Crystal, Case, Theory, Remark, Result
"Ag/1H-WSe2 free-standing monolayer with one Se2 double vacancy, both Se atoms of a column removed (one Ag atom)", -, RPBE on r²SCAN+rVV10 geometries, not checked against measurements, energy barrier for passing through the monolayer from the landing site 3.58 eV
low-density a-InGaZnO4 (ρ = 5.24 g/cm³), "O atom (bonded to 2 In and 2 Zn; 3.92 Å from the defect) at an O vacancy (charge +2; the missing O was bonded to 1 In, 2 Ga and 1 Zn; nearest metals Ga at 1.9 Å, Ga at 2.0 Å, Zn at 2.1 Å, In at 2.5 Å and Zn at 3.7 Å)", r2SCAN, "not checked against measurements; a learned potential made the glass; includes a lasting rearrangement of the glass; without the cell's charged background, about 0.2 eV higher per unit of positive charge; with the core hole its sign may differ", "initial-state O 1s binding energy relative to the average for oxygen in the defect-free film -0.14 eV; O 1s binding energy shift in the initial-state approximation, relative to the same atom without the defect 0.16 eV"
an isolated pair of neutral Mn and Mo atoms, "lowest electronic state found, relative to the separate atoms", scalar-relativistic ωB97M-V, not checked against measurements, E_int at R = 1.2 Å 32.17 eV; E_int at R = 1.3 Å 17.96 eV; E_int at R = 1.4 Å 9.796 eV; E_int at R = 1.5 Å 5.470 eV; E_int at R = 1.6 Å 3.275 eV; E_int at R = 1.8 Å 1.590 eV
NMe3 adsorbed on β-Si3N4(0001) with 6.0 NH2 and 6.0 NH per nm², "coverage 0.67 per nm², intact", HSE06-D3//r²SCAN+rVV10, not checked against measurements, adsorbate binding energy Eb (more negative = stronger binding) -0.40 eV